formula	symmetry	method	result
Rh<sub>2</sub>SrSiAs	I4mm, No. 107	DFT-r2SCAN	unscreened free-electron (Drude) plasma energy 3.43 eV; minimum unscreened plasma energy over polarizations 3.31 eV; lowest plasmon excitation energy 15.94 eV; solar absorptance of an opaque sample 49 %; T<sub>vis</sub> of a 10 nm film 31 %; spectral extent of optical hyperbolicity 0.00 eV
InCo<sub>6</sub>Zr<sub>12</sub>	Im-3, No. 204	DFT-r2SCAN	unscreened free-electron (Drude) plasma energy 2.04 eV; lowest plasmon excitation energy 16.30 eV; solar absorptance of an opaque sample 41 %; T<sub>vis</sub> of a 10 nm film 20 %; avg. Im ε<sub>inter</sub> for λ from 800 to 2500 nm 46
GaAu<sub>6</sub>Ba	R-3m, No. 166	DFT-r2SCAN	unscreened free-electron (Drude) plasma energy 4.06 eV; minimum unscreened plasma energy over polarizations 2.17 eV; plasmonic FOM (−Re ε/Im ε) at 633 nm 0.31; solar absorptance of an opaque sample 38 %; T<sub>vis</sub> of a 10 nm film 27 %; spectral extent of optical hyperbolicity 0.00 eV
CaPd6Ag5	Immm	DFT-r2SCAN	unscreened free-electron (Drude) plasma energy 4.86 eV; minimum unscreened plasma energy over polarizations 4.67 eV; plasmonic FOM (−Re ε/Im ε) at 633 nm 0.16; solar absorptance of an opaque sample 39 %; T<sub>vis</sub> of a 10 nm film 30 %; spectral extent of optical hyperbolicity 0.00 eV
La<sub>8</sub>P<sub>3</sub>Se<sub>4</sub>S	R-3m, No. 166	r2SCAN+rVV10	unscreened free-electron (Drude) plasma energy 3.67 eV; minimum unscreened plasma energy over polarizations 3.35 eV; lowest plasmon excitation energy 1.70 eV; transparency bandwidth above the plasmon resonance 0.23 eV; solar absorptance of an opaque sample 54 %; T<sub>vis</sub> of a 10 nm film 79 %
rock-salt YbSe	Fm-3m	r2SCAN+rVV10	unscreened free-electron (Drude) plasma energy 1.23 eV; lowest plasmon excitation energy 12.43 eV; solar absorptance of an opaque sample 73 %; T<sub>vis</sub> of a 10 nm film 73 %; avg. Im ε<sub>inter</sub> for λ from 800 to 2500 nm 12
CaZr4Rh5	P4/mmm	DFT-r2SCAN	unscreened free-electron (Drude) plasma energy 4.61 eV; minimum unscreened plasma energy over polarizations 4.16 eV; lowest plasmon excitation energy 11.59 eV; plasmonic FOM (−Re ε/Im ε) at 633 nm 0.18; solar absorptance of an opaque sample 43 %; T<sub>vis</sub> of a 10 nm film 41 %
Rh<sub>4</sub>Sr<sub>2</sub>GeAs<sub>3</sub>	P-4m2, No. 115	DFT-r2SCAN	unscreened free-electron (Drude) plasma energy 3.64 eV; minimum unscreened plasma energy over polarizations 2.25 eV; lowest plasmon excitation energy 16.16 eV; plasmonic FOM (−Re ε/Im ε) at 633 nm 0.33; solar absorptance of an opaque sample 41 %; T<sub>vis</sub> of a 10 nm film 38 %
YLaSb	I4/mmm, No. 139	r2SCAN+rVV10	unscreened free-electron (Drude) plasma energy 2.68 eV; minimum unscreened plasma energy over polarizations 1.75 eV; lowest plasmon excitation energy 13.34 eV; solar absorptance of an opaque sample 57 %; T<sub>vis</sub> of a 10 nm film 44 %; spectral extent of optical hyperbolicity 0.00 eV
RhLa<sub>6</sub>P<sub>2</sub>S<sub>3</sub>	C2/m, No. 12	r2SCAN+rVV10	unscreened free-electron (Drude) plasma energy 2.14 eV; minimum unscreened plasma energy over polarizations 1.34 eV; lowest plasmon excitation energy 11.86 eV; solar absorptance of an opaque sample 62 %; T<sub>vis</sub> of a 10 nm film 55 %; spectral extent of optical hyperbolicity 0.00 eV
CoFeP<sub>2</sub>	P2<sub>1</sub>/m, No. 11	DFT-r2SCAN	unscreened free-electron (Drude) plasma energy 3.15 eV; minimum unscreened plasma energy over polarizations 2.45 eV; lowest plasmon excitation energy 22.59 eV; solar absorptance of an opaque sample 53 %; T<sub>vis</sub> of a 10 nm film 24 %; spectral extent of optical hyperbolicity 0.00 eV
Heusler GaMnCo<sub>2</sub>	-	DFT-r2SCAN	unscreened free-electron (Drude) plasma energy 3.27 eV; lowest plasmon excitation energy 16.21 eV; solar absorptance of an opaque sample 47 %; T<sub>vis</sub> of a 10 nm film 20 %; avg. Im ε<sub>inter</sub> for λ from 800 to 2500 nm 27
GaCuRhZr	F-43m, No. 216	DFT-r2SCAN	unscreened free-electron (Drude) plasma energy 4.17 eV; lowest plasmon excitation energy 15.41 eV; solar absorptance of an opaque sample 48 %; T<sub>vis</sub> of a 10 nm film 30 %; avg. Im ε<sub>inter</sub> for λ from 800 to 2500 nm 21
Au<sub>3</sub>PdY<sub>2</sub>Ge<sub>4</sub>	P-4m2, No. 115	DFT-r2SCAN	unscreened free-electron (Drude) plasma energy 3.94 eV; minimum unscreened plasma energy over polarizations 3.05 eV; lowest plasmon excitation energy 14.27 eV; plasmonic FOM (−Re ε/Im ε) at 633 nm 0.14; solar absorptance of an opaque sample 41 %; T<sub>vis</sub> of a 10 nm film 25 %
SrAgCl4	Pmmn	r2SCAN+rVV10	unscreened free-electron (Drude) plasma energy 2.28 eV; minimum unscreened plasma energy over polarizations 0.21 eV; lowest plasmon excitation energy 2.41 eV; interband transition threshold 0.45 eV; transparency bandwidth above the plasmon resonance 3.22 eV; solar absorptance of an opaque sample 73 %
Au<sub>2</sub>RhSc<sub>3</sub>	P4/mmm, No. 123	DFT-r2SCAN	unscreened free-electron (Drude) plasma energy 5.42 eV; minimum unscreened plasma energy over polarizations 4.48 eV; lowest plasmon excitation energy 12.09 eV; plasmonic FOM (−Re ε/Im ε) at 633 nm 0.61; solar absorptance of an opaque sample 40 %; T<sub>vis</sub> of a 10 nm film 56 %
Pt<sub>6</sub>MgSb	Fm-3m, No. 225	DFT-r2SCAN	unscreened free-electron (Drude) plasma energy 4.04 eV; solar absorptance of an opaque sample 43 %; T<sub>vis</sub> of a 10 nm film 14 %; avg. Im ε<sub>inter</sub> for λ from 800 to 2500 nm 29
Zn<sub>4</sub>Ir	C2/c, No. 15	DFT-r2SCAN	unscreened free-electron (Drude) plasma energy 3.87 eV; minimum unscreened plasma energy over polarizations 3.43 eV; lowest plasmon excitation energy 15.83 eV; solar absorptance of an opaque sample 44 %; T<sub>vis</sub> of a 10 nm film 24 %; spectral extent of optical hyperbolicity 0.00 eV
Zn<sub>5</sub>Sr<sub>4</sub>Ba	P4/mmm, No. 123	DFT-r2SCAN	unscreened free-electron (Drude) plasma energy 4.44 eV; minimum unscreened plasma energy over polarizations 3.88 eV; lowest plasmon excitation energy 9.21 eV; plasmonic FOM (−Re ε/Im ε) at 633 nm 0.61; solar absorptance of an opaque sample 32 %; T<sub>vis</sub> of a 10 nm film 39 %
GaIr<sub>2</sub>Mg	P4/mmm, No. 123	DFT-r2SCAN	unscreened free-electron (Drude) plasma energy 6.91 eV; lowest plasmon excitation energy 19.68 eV; solar absorptance of an opaque sample 39 %; T<sub>vis</sub> of a 10 nm film 32 %; spectral extent of optical hyperbolicity 0.00 eV; avg. Im ε<sub>inter</sub> for λ from 800 to 2500 nm 10
Pd3SnTe	Pmc21	DFT-r2SCAN	unscreened free-electron (Drude) plasma energy 3.49 eV; minimum unscreened plasma energy over polarizations 2.96 eV; lowest plasmon excitation energy 13.86 eV; plasmonic FOM (−Re ε/Im ε) at 633 nm 0.44; solar absorptance of an opaque sample 40 %; T<sub>vis</sub> of a 10 nm film 30 %
ZnPdMg<sub>6</sub>Ba<sub>2</sub>	Fm-3m, No. 225	DFT-r2SCAN	unscreened free-electron (Drude) plasma energy 2.78 eV; lowest plasmon excitation energy 9.45 eV; solar absorptance of an opaque sample 46 %; T<sub>vis</sub> of a 10 nm film 25 %; avg. Im ε<sub>inter</sub> for λ from 800 to 2500 nm 22
Rh<sub>3</sub>La<sub>2</sub>GeSi<sub>4</sub>	P-4m2, No. 115	DFT-r2SCAN	unscreened free-electron (Drude) plasma energy 4.10 eV; minimum unscreened plasma energy over polarizations 1.83 eV; lowest plasmon excitation energy 15.79 eV; plasmonic FOM (−Re ε/Im ε) at 633 nm 0.21; solar absorptance of an opaque sample 42 %; T<sub>vis</sub> of a 10 nm film 32 %
CuAg12Au3	P4/mmm	DFT-r2SCAN	unscreened free-electron (Drude) plasma energy 8.08 eV; minimum unscreened plasma energy over polarizations 8.01 eV; plasmonic FOM (−Re ε/Im ε) at 633 nm 11; solar absorptance of an opaque sample 12 %; T<sub>vis</sub> of a 10 nm film 61 %; spectral extent of optical hyperbolicity 0.00 eV
Zn<sub>5</sub>MgSr<sub>2</sub>	Cmcm, No. 63	DFT-r2SCAN	unscreened free-electron (Drude) plasma energy 3.81 eV; minimum unscreened plasma energy over polarizations 2.99 eV; lowest plasmon excitation energy 10.66 eV; plasmonic FOM (−Re ε/Im ε) at 633 nm 0.95; solar absorptance of an opaque sample 28 %; T<sub>vis</sub> of a 10 nm film 35 %
In<sub>4</sub>Y<sub>3</sub>Sr	P4/mmm, No. 123	DFT-r2SCAN	unscreened free-electron (Drude) plasma energy 4.04 eV; lowest plasmon excitation energy 11.98 eV; plasmonic FOM (−Re ε/Im ε) at 633 nm 0.01; solar absorptance of an opaque sample 41 %; T<sub>vis</sub> of a 10 nm film 17 %; spectral extent of optical hyperbolicity 0.00 eV
V<sub>3</sub>ZrB<sub>4</sub>	Pmm2, No. 25	DFT-r2SCAN	unscreened free-electron (Drude) plasma energy 3.15 eV; minimum unscreened plasma energy over polarizations 2.22 eV; lowest plasmon excitation energy 21.99 eV; solar absorptance of an opaque sample 44 %; T<sub>vis</sub> of a 10 nm film 22 %; spectral extent of optical hyperbolicity 0.00 eV
Al<sub>2</sub>Pt<sub>4</sub>MgY	R-3m, No. 166	DFT-r2SCAN	unscreened free-electron (Drude) plasma energy 5.15 eV; minimum unscreened plasma energy over polarizations 3.76 eV; lowest plasmon excitation energy 17.05 eV; plasmonic FOM (−Re ε/Im ε) at 633 nm 0.69; solar absorptance of an opaque sample 32 %; T<sub>vis</sub> of a 10 nm film 26 %
CuRuY<sub>2</sub>C	P4/mmm, No. 123	DFT-r2SCAN	unscreened free-electron (Drude) plasma energy 4.36 eV; minimum unscreened plasma energy over polarizations 3.62 eV; lowest plasmon excitation energy 7.91 eV; solar absorptance of an opaque sample 47 %; T<sub>vis</sub> of a 10 nm film 31 %; spectral extent of optical hyperbolicity 0.00 eV
Sr2MgPt3As4	P-4m2	DFT-r2SCAN	unscreened free-electron (Drude) plasma energy 3.86 eV; minimum unscreened plasma energy over polarizations 2.49 eV; lowest plasmon excitation energy 15.35 eV; plasmonic FOM (−Re ε/Im ε) at 633 nm 0.24; solar absorptance of an opaque sample 47 %; T<sub>vis</sub> of a 10 nm film 49 %
Zr<sub>5</sub>N<sub>6</sub>	C2/m, No. 12	DFT-r2SCAN	unscreened free-electron (Drude) plasma energy 4.51 eV; minimum unscreened plasma energy over polarizations 4.11 eV; lowest plasmon excitation energy 1.95 eV; transparency bandwidth above the plasmon resonance 0.33 eV; solar absorptance of an opaque sample 54 %; T<sub>vis</sub> of a 10 nm film 79 %
Ta2VPt	P42/mmc	DFT-r2SCAN	unscreened free-electron (Drude) plasma energy 2.79 eV; minimum unscreened plasma energy over polarizations 2.33 eV; lowest plasmon excitation energy 16.90 eV; plasmonic FOM (−Re ε/Im ε) at 633 nm 0.05; solar absorptance of an opaque sample 36 %; T<sub>vis</sub> of a 10 nm film 14 %